Calculated properties

With r2SCAN, we obtain for MgCd2C3N6 (space group C2/m) an average bond length from Mg to its 6 closest atoms of 2.206 angstrom and an average bond length from Cd to its 6 closest atoms of 2.377 angstrom.
With r2SCAN, we obtain for ordered Mg₀.₂₅Zn₀.₇₅GeO₃ (space group C2, #5) an average bond length from Mg to its 6 closest atoms of 2.086 angstrom and an average bond length from Zn to its 6 closest atoms of 2.132 angstrom.
Calculations on MgZnSn2Se3Te (space group Cm) with PBEsol yield an average bond length from Mg to its 6 closest atoms of 2.928 angstrom and an average bond length from Zn to its 6 closest atoms of 2.901 angstrom.
With r2SCAN, we obtain for ZnMgSb₂O₇ (space group C2, #5) an average bond length from Mg to its 6 closest atoms of 2.160 angstrom and an average bond length from Zn to its 6 closest atoms of 2.183 angstrom.
Calculations on SnPbMg₂S₄ (space group P2/m, #10) with r2SCAN yield an average bond length from Mg to its 6 closest atoms of 2.662 angstrom.
Calculations on ordered MgHf₀.₅Zr₀.₅N₂ (space group P2/m, #10) with HSE06 yield an average bond length from Mg to its 6 closest atoms of 2.283 angstrom.